Computed values

PBE+D3(BJ) run on W2SSe3 (P3m1), under uniaxial strain of -1% in the [1-100] direction finished: theoretical energy gap = 0.80 eV
PBE0 run on cubic BaTiO3 (Pm-3m) finished: theoretical energy gap = 3.93 eV [measured: band gap = 3.41 eV (thermal gap from high-temperature equilibrium conductivity (above 600 C), conductivity minimum vs PO2)]
HSE06@PBE run on TaO2F (P42/mmc), -2.4% biaxial strain in the (100) plane, other dimensions held finished: theoretical energy gap = 4.02 eV [measured: unstrained TaO2F (Pm-3m): optical gap = 4.1 eV (powder, diffuse reflectance)]
RPBE run on L12 MnNi3 finished: theoretical energy gap = 0.00 eV [measured: band gap = 0 eV (ordered fcc, metallic, no gap)]